Calculated properties

r2SCAN meta-GGA run on Pd5Ag6 in C2/m finished: density of electronic states at εF = 0.35 per eV per atom
r2SCAN meta-GGA run on LaCu2As2O4Se2 in C2/m finished: density of electronic states at εF = 0.24 per eV per atom
r2SCAN meta-GGA run on CrN in P63/mmc finished: density of electronic states at εF = 0.12 per eV per atom
r2SCAN meta-GGA run on Sc2ZrOs3Si3 in Amm2 finished: density of electronic states at εF = 0.24 per eV per atom
r2SCAN meta-GGA run on Ba6RhAu2 in Pnnm finished: density of electronic states at εF = 0.56 per eV per atom
r²SCAN+U run on BaFeRuO6 in P312 finished: density of electronic states at εF = 0.15 per eV per atom
r2SCAN meta-GGA run on NiNb3S6 in P6_322 finished: density of electronic states at εF = 0.37 per eV per atom
r2SCAN meta-GGA run on AgAl3 in P-1 finished: density of electronic states at εF = 0.32 per eV per atom
r2SCAN meta-GGA run on Zr2Ni4AlSb in P-3m1 finished: density of electronic states at εF = 0.55 per eV per atom
r2SCAN meta-GGA run on cubic Laves phase YbAl2 finished: density of electronic states at εF = 0.82 per eV per atom
r2SCAN meta-GGA run on ScHfTi in Cmcm finished: density of electronic states at εF = 0.88 per eV per atom
r2SCAN meta-GGA run on Cu3Au4Ga2 in C2/m finished: density of electronic states at εF = 0.29 per eV per atom